Calculations on Fe₃Co(010) (Cmmm, no. 65) (slab thickness = 6.0 Å) with DFT-r2SCAN yield an E_vac − EF of 4.88 eV. With BLYP, we obtain for a (10-10) film of NaHg2 (about 14 Å thick) an E_vac − EF of 2.63 eV. With DFT-PBEsol, we obtain for sulfur at the chlorine position (S(Cl)) in a sheet of Ge₄P₂BrCl (1 of 4 replaced) (remark: doubtful) an E_vac − EF of 5.43 eV. With DFT-r2SCAN, we obtain for CoPtGeSi(100) (P2₁, no. 4) (slab thickness = 9.6 Å) an E_vac − EF of 4.72 eV. With DFT (LDA), we obtain for h-TiAl₂(010) (slab thickness = 6.0 Å) an E_vac − EF of 4.18 eV. Calculations on a film, in (11-20) orientation, of SrGaAl (thickness ~11 Å, In replacing the outermost Al atoms) with DFT-PBE yield an E_vac − EF of 3.75 eV. With DFT-PBEsol, we obtain for the (010) surface of SnGeSb2Te5 (Cm) (9.3 Å film) an E_vac − EF of 4.64 eV. With DFT-PBEsol, we obtain for the (001) surface of orthorhombic NiGe (Pnma) (8.6 Å film) an E_vac − EF of 4.56 eV. Calculations on α-Zr(10-11) (slab thickness = 14.8 Å) with DFT-PBE yield an E_vac − EF of 3.85 eV. Experiment gives Zr (P63/mmc) a work function of 4 eV (polycrystal, preferred literature value). With DFT-PBE, we obtain for SrCoNiAs₂(100) (I-4m2, no. 119) (slab thickness = 4.0 Å) an E_vac − EF of 4.50 eV. Calculations on an atomically thin sheet of ReWS₄ (Pm, no. 6) (1L) with PBE+D3(BJ) yield an E_vac − EF of 4.39 eV. With PW91, we obtain for the (100) surface of YAg2 (I4/mmm) (5.4 Å film) an E_vac − EF of 3.60 eV. Calculations on WMoN₂(100) (Imm2, no. 44) (slab thickness = 7.2 Å) with optB88-vdW yield an E_vac − EF of 4.80 eV. Calculations on the (001) surface of BaNi2As2 (C2/m) (11.7 Å film) with DFT-r2SCAN yield an E_vac − EF of 4.22 eV. With DFT-PBEsol, we obtain for a (111) film of Cu (about 10 Å thick) an E_vac − EF of 4.94 eV. With WC, we obtain for a film, in (10-10) orientation, of AuZnGa (ca. 12 Å thick, in the ordered crystal's own setting, outermost Au sites occupied by Hg) an E_vac − EF of 4.46 eV.